DFT results

TM run on MoCr2 (P6_3/mmc), (10-10) face, 8.2 Å film finished: work function Φ = 4.53 eV
HSE12 run on Pd4AgSn, (100) film, about 8 Å thick (on the ordered crystal's own axes), with Cu for the outermost Pd finished: work function Φ = 4.18 eV
r2SCAN+D3(BJ)+SOC run on MoVS3Se (Cm), 2D sheet, 2 layers (remark: doubtful) finished: work function Φ = 6.11 eV
r²SCAN run on RhCu4Al5 (P4/m), (110) face, 13.9 Å film finished: work function Φ = 4.25 eV
HSE12 run on ScHfSn, (100) film, about 8 Å thick ({110} on the underlying tetragonal axes), with Zr for the outermost Sc finished: work function Φ = 4.01 eV
vdW-DF-cx run on Sc5PtAu4 (P4/mmm), (110) face, 7.1 Å film finished: work function Φ = 3.01 eV
MS1 run on IrRhNi2 (I-4m2), (100) surface, 7.2 Å film finished: work function Φ = 5.15 eV
rev-vdW-DF2 run on TaMoB (Cmcm), (001) face, 7.9 Å film finished: work function Φ = 4.14 eV
optPBE-vdW run on Hf3Pt2NiAl3 (P-62m), (10-10) face, 6.1 Å film finished: work function Φ = 4.20 eV
r2SCAN+SOC run on V4N2PAs (P-6m2), (11-20) face, 6.0 Å film finished: work function Φ = 4.59 eV
vdW-DF3-opt2 run on Rh3CuGa4 (I4/mmm), (100) face, 10.1 Å film finished: work function Φ = 5.00 eV
HSE run on TaPt (P4/nmm), (110) face, 7.1 Å film finished: work function Φ = 4.71 eV
GGA-PBEsol run on Fe3GaAl (R-3m), (10-11) face, 4.2 Å film finished: work function Φ = 4.48 eV
HISS run on ZrNbO4 (C2/m), (001) face, 12.8 Å film (remark: doubtful: a missing or small moment may come from starting with too little spin, or none) finished: work function Φ = 2.17 eV
r²SCAN run on CoPtSi (F-43m), (110) face, 9.6 Å film finished: work function Φ = 4.93 eV
r2SCAN+rVV10 run on NbCo (Pnma), (010) face, 7.9 Å film finished: work function Φ = 4.63 eV